{"compound": "AuAl2", "space_group": "Fm-3m", "system": "Hf migration by the vacancy mechanism, on Al's site, paired with a vacancy of Al", "method": "optB86b-vdW on r²SCAN geometries", "remark": "not checked against measurements", "solute-vacancy binding energy (positive if they attract) [eV]": 0.09}
{"compound": "TiN (titanium mononitride)", "space_group": "Fm-3m", "system": "vacancy-mediated Cd diffusion, on N's site, paired with a vacancy of N", "method": "optB86b-vdW on r²SCAN geometries", "remark": "not checked against measurements", "solute-vacancy binding energy (positive if they attract) [eV]": 0.03}
{"compound": "RuSi (ruthenium monosilicide)", "space_group": "Pm-3m", "system": "vacancy-mediated Na diffusion, on Si's site, paired with a vacancy of Si", "method": "optB86b-vdW on r²SCAN geometries", "remark": "not checked against measurements; may not be converged with the cell's size", "solute-vacancy binding energy (positive if they attract) [eV]": -0.30}
{"compound": "ScAl", "space_group": "Pm-3m", "system": "vacancy-mediated Pt diffusion, on Sc's site, paired with a vacancy of Sc", "method": "PBEsol on r²SCAN geometries", "remark": "not checked against measurements; may not be converged with the cell's size", "solute-vacancy binding energy (positive if they attract) [eV]": 0.11}
{"compound": "Ti2CN", "space_group": "I41/amd", "system": "migration of the Pt_Ti–V_Ti pair, an ordered alloy", "method": "RPBE on r²SCAN geometries", "remark": "not checked against measurements", "solute-vacancy binding energy (positive if they attract) [eV]": 0.51}
{"compound": "RhSi (rhodium silicide)", "space_group": "Pnma", "system": "vacancy-mediated Zr diffusion, on Rh's site, paired with a vacancy of Rh, axes b < a < c", "method": "PBEsol on r²SCAN geometries", "remark": "not checked against measurements; may not be converged with the cell's size; the host rearranges differently round the pair and the lone vacancy", "solute-vacancy binding energy (positive if they attract) [eV]": 0.50}
{"compound": "TiSi2 (titanium disilicide)", "space_group": "Fddd", "system": "vacancy-mediated Ca diffusion, on Si's site, paired with a vacancy of Si, axes a < b < c", "method": "PBEsol on r²SCAN geometries", "remark": "not checked against measurements", "solute-vacancy binding energy (positive if they attract) [eV]": 1.48}
{"compound": "NbN (niobium mononitride)", "space_group": "P-6m2", "system": "vacancy-mediated Ni diffusion, on N's site, paired with a vacancy of N", "method": "RPBE on r²SCAN geometries", "remark": "not checked against measurements", "solute-vacancy binding energy (positive if they attract) [eV]": 0.75}
{"compound": "TiC (titanium monocarbide)", "space_group": "Fm-3m", "system": "vacancy-mediated Ga diffusion, on C's site, paired with a vacancy of C", "method": "RPBE on r²SCAN geometries", "remark": "not checked against measurements", "solute-vacancy binding energy (positive if they attract) [eV]": 0.08}
{"compound": "NiAl (nickel monoaluminide)", "space_group": "Pm-3m", "system": "vacancy-mediated In diffusion, starting from In on Ni's site and a vacancy of Ni, whose lowest pair has In moved to Al's site", "method": "optB86b-vdW on r²SCAN geometries", "remark": "not checked against measurements; the host rearranges differently round the pair and the lone vacancy", "solute-vacancy binding energy (positive if they attract) [eV]": 0.35}
{"compound": "ZrSi2 (zirconium disilicide)", "space_group": "Cmcm", "system": "vacancy-mediated Sc diffusion, on Zr's site, paired with a vacancy of Zr, axes c < a < b", "method": "optB86b-vdW on r²SCAN geometries", "remark": "not checked against measurements", "solute-vacancy binding energy (positive if they attract) [eV]": -0.07}
{"compound": "MoP (molybdenum phosphide)", "space_group": "P-6m2", "system": "vacancy-mediated Sn diffusion, on P's site, paired with a vacancy of P", "method": "RPBE on r²SCAN geometries", "remark": "not checked against measurements", "solute-vacancy binding energy (positive if they attract) [eV]": 0.08}
{"compound": "Ru2Al3", "space_group": "I4/mmm", "system": "vacancy-mediated La diffusion, on Al's site, paired with a vacancy of Al", "method": "r²SCAN", "remark": "not checked against measurements", "solute-vacancy binding energy (positive if they attract) [eV]": 1.71}
{"compound": "Pd2Si (palladium silicide)", "space_group": "P-62m", "system": "vacancy-mediated Y diffusion, on Pd's site, paired with a vacancy of Pd", "method": "RPBE on r²SCAN geometries", "remark": "not checked against measurements", "solute-vacancy binding energy (positive if they attract) [eV]": 0.11}
{"compound": "CoSi2 (cobalt disilicide)", "space_group": "Fm-3m", "system": "vacancy-mediated Ca diffusion, on Si's site, paired with a vacancy of Si", "method": "r²SCAN", "remark": "not checked against measurements; the host rearranges differently round the pair and the lone vacancy", "solute-vacancy binding energy (positive if they attract) [eV]": 3.37}
{"compound": "TiB2 (titanium diboride)", "space_group": "P6/mmm", "system": "vacancy-mediated Sn diffusion, on Ti's site, paired with a vacancy of Ti", "method": "PBEsol on r²SCAN geometries", "remark": "not checked against measurements; may not be converged with the cell's size", "solute-vacancy binding energy (positive if they attract) [eV]": 0.56}
{"compound": "MoN (molybdenum mononitride)", "space_group": "Pnma", "system": "vacancy-mediated Zr diffusion, on Mo's site, paired with a vacancy of Mo, axes b < c < a", "method": "r²SCAN", "remark": "not checked against measurements; the perfect host can distort, which makes this less sure; a structure wasn't relaxed in its final electronic state", "solute-vacancy binding energy (positive if they attract) [eV]": 0.66}
{"compound": "TiSi (titanium monosilicide)", "space_group": "Pnma", "system": "vacancy-mediated Sb diffusion, on Si's site, paired with a vacancy of Si, axes b < c < a", "method": "PBEsol on r²SCAN geometries", "remark": "not checked against measurements", "solute-vacancy binding energy (positive if they attract) [eV]": 1.03}
{"compound": "V2AlC (vanadium aluminum carbide)", "space_group": "P63/mmc", "system": "vacancy-mediated Y diffusion, on Al's site, paired with a vacancy of Al", "method": "optB86b-vdW on r²SCAN geometries", "remark": "not checked against measurements; the host rearranges differently round the pair and the lone vacancy; in the lowest pair an atom of V has filled the Al vacancy and left its own site empty", "solute-vacancy binding energy (positive if they attract) [eV]": 0.24}
{"compound": "TiAlN2", "space_group": "I41/amd", "system": "migration of the Ga_N–V_N pair, an ordered alloy", "method": "optB86b-vdW on r²SCAN geometries", "remark": "not checked against measurements", "solute-vacancy binding energy (positive if they attract) [eV]": 0.89}
{"compound": "MoC (molybdenum monocarbide)", "space_group": "P-6m2", "system": "vacancy-mediated W diffusion, on Mo's site, paired with a vacancy of Mo", "method": "r²SCAN", "remark": "not checked against measurements", "solute-vacancy binding energy (positive if they attract) [eV]": 0.00}
{"compound": "Ta2N (ditantalum nitride)", "space_group": "P-31m", "system": "vacancy-mediated Y diffusion, on Ta's site, paired with a vacancy of Ta", "method": "RPBE on r²SCAN geometries", "remark": "not checked against measurements", "solute-vacancy binding energy (positive if they attract) [eV]": 0.07}
{"compound": "Ti2AlC", "space_group": "P63/mmc", "system": "vacancy-mediated Ge diffusion, on Al's site, paired with a vacancy of Al", "method": "optB86b-vdW on r²SCAN geometries", "remark": "not checked against measurements", "solute-vacancy binding energy (positive if they attract) [eV]": 0.13}
{"compound": "IrAl", "space_group": "Pm-3m", "system": "vacancy-mediated Ti diffusion, on Ir's site, paired with a vacancy of Ir", "method": "RPBE on r²SCAN geometries", "remark": "not checked against measurements", "solute-vacancy binding energy (positive if they attract) [eV]": 0.01}